ordered Sn0.5Ge0.5Pb2 in P3m1 by PBEsol (remark: without LO-TO splitting) => top optical phonon 220 cm-1
Y2RuFeZn in Imm2 by TM (remark: doubtful: it includes the strain energy of another functional's geometry) => energy of formation -0.16 eV/atom
Y4Fe4B3C in I4mm by PBEsol (remark: doubtful: it relaxed to a cell whose proportions differ from the given one's by over 8%) => net moment 0.18 μB/atom
AgSbS in C2/m, at 6 GPa by r²SCAN => volume 21.5 Å³/atom
YZn2Al2 in I4/mmm by SevenNet-0 (machine-learned potential) => lowest optical phonon at the zone centre (negative if imaginary) 83.67 cm⁻¹
ZnScAsSe in R3m by PET-OMat-S (machine-learned potential) => lowest optical phonon at the zone centre (negative if imaginary) 38.56 cm⁻¹
Sc2TiGeC in P4/mmm by LDA => theoretical band gap 0.00 eV
K2PtSe2 in Immm by PET-OMat-S (machine-learned potential) => volume 28.2 Å³/atom
In2Ga2AlP5 in R3m by MS2 => mean electron mass 0.13 m_e
ordered PbGe0.75Sn0.25 in P3m1 by MACE-MPA-0 (machine-learned potential) => volume 33.7 Å³/atom
GaAlAsSb in R3m by PBEsol => shear modulus (Hill average) 32.46 GPa, Young's modulus (Hill average) 82.25 GPa, elastic constant C11 104.2 GPa, elastic constant C12 37.01 GPa, elastic constant C13 31.84 GPa, elastic constant C33 120.4 GPa
L12 TaIr3 in Pm-3m, under 8 GPa pressure by LDA => density of states within about 0.2 eV of the Fermi level 0.348 states/eV per atom, mean Fermi velocity 6.433 10⁵ m/s